Calculated properties

HSE06 predicts that a slab model of the (111) surface of Yb-Sn compound YbSn₃ (thickness ≈ 11 Å, Pb substituted for the outermost Sn) has a DOS within ~0.2 eV of E_F of 0.362 states/eV per atom.
r²SCAN gives a slab model of the (101̄1) surface of Mn-Sn compound Mn₃Sn₂ (with a thickness of about 9 Å) (remark: not the ground state; doubtful: the result may owe much to the strain of another method's geometry) a DOS within ~0.2 eV of E_F of 0.805 states/eV per atom, a spin polarisation near the Fermi level of -20.45 % and a maximum spin magnetic moment on a single atom of 3.111 Bohr magnetons.
PBEsol predicts that AlB2-type B₂Ta(101̄1) (8.3 Å thick) has a DOS within ~0.2 eV of E_F of 0.226 states/eV per atom.
PBEsol gives GeSc₅Te₅(100) (C2/m, no. 12) (18.1 Å thick) a DOS within ~0.2 eV of E_F of 0.377 states/eV per atom.